optB88-vdW//rev-vdW-DF2 predicts that Al(CH3)3 on Al/Ru-terminated RuAl(110) (remark: the same calculation in rev-vdW-DF2 missed its lab check on binding energies) has an adsorption free energy in the harmonic approximation at 200 °C and 10 Pa of -0.35 eV, an adsorption free energy in the harmonic approximation at 300 °C and 10 Pa of -0.07 eV and an adsorption free energy in the harmonic approximation at 400 °C and 10 Pa of 0.21 eV.

RPBE//rev-vdW-DF2 predicts that AlH2(Me-amd) adsorbed on Al-terminated NiAl(100) (Me-amd: N,N'-dimethylacetamidinate) (remark: the same calculation in rev-vdW-DF2 missed its lab check on binding energies) has an adsorption free energy in the harmonic approximation at 200 °C and 10 Pa of -0.32 eV, an adsorption free energy in the harmonic approximation at 300 °C and 10 Pa of 0.03 eV and an adsorption free energy in the harmonic approximation at 400 °C and 10 Pa of 0.37 eV.

rev-vdW-DF2 gives adsorbed SiF2 on the Mo–Si-terminated t-MoSi2(110) surface (t = tetragonal) (remark: this method missed its lab check on binding energies) an adsorption free energy in the harmonic approximation at 200 °C and 10 Pa of -0.88 eV, an adsorption free energy in the harmonic approximation at 300 °C and 10 Pa of -0.63 eV and an adsorption free energy in the harmonic approximation at 400 °C and 10 Pa of -0.40 eV.

RPBE//rev-vdW-DF2 predicts that AlH(CH3)I* on Al/Cu-terminated θ-CuAl2(101) (remark: the same calculation in rev-vdW-DF2 missed its lab check on binding energies) has an adsorption free energy in the harmonic approximation at 200 °C and 10 Pa of 0.46 eV, an adsorption free energy in the harmonic approximation at 300 °C and 10 Pa of 0.73 eV and an adsorption free energy in the harmonic approximation at 400 °C and 10 Pa of 1.00 eV.

rev-vdW-DF2 predicts that Al(Me-amd)(C2H5)2 adsorbed on Al-terminated Ni2Al3(10-11) (Me-amd: N,N'-dimethylacetamidinate) (remark: this method missed its lab check on binding energies) has an adsorption free energy in the harmonic approximation at 200 °C and 10 Pa of -0.52 eV, an adsorption free energy in the harmonic approximation at 300 °C and 10 Pa of -0.15 eV and an adsorption free energy in the harmonic approximation at 400 °C and 10 Pa of 0.22 eV.

rev-vdW-DF2 gives AlCl2I adsorbed on Al-terminated D023-ZrAl3(110) (remark: this method missed its lab check on binding energies) an adsorption free energy in the harmonic approximation at 200 °C and 10 Pa of -1.03 eV, an adsorption free energy in the harmonic approximation at 300 °C and 10 Pa of -0.76 eV and an adsorption free energy in the harmonic approximation at 400 °C and 10 Pa of -0.50 eV.

rev-vdW-DF2 gives Al(CH3CH(CH2)CH3)2(iPr-amd) adsorbed on Al/Cu-terminated η2-CuAl(001) (axes b < c < a) (iPr-amd: N,N'-diisopropylacetamidinate) (remark: this method missed its lab check on binding energies; some starts fell apart, so it may be short-lived) an adsorption free energy in the harmonic approximation at 200 °C and 10 Pa of 0.38 eV, an adsorption free energy in the harmonic approximation at 300 °C and 10 Pa of 0.75 eV and an adsorption free energy in the harmonic approximation at 400 °C and 10 Pa of 1.11 eV.

rev-vdW-DF2 gives SiBr2I2 adspecies on the Si termination of Mo5Si3(110) (remark: this method missed its lab check on binding energies) an adsorption free energy in the harmonic approximation at 200 °C and 10 Pa of -1.08 eV, an adsorption free energy in the harmonic approximation at 300 °C and 10 Pa of -0.80 eV and an adsorption free energy in the harmonic approximation at 400 °C and 10 Pa of -0.52 eV.